DFT (r2SCAN) predicts that the HfGe2/Si (100) interface has an interface energy of 0.67 J/m².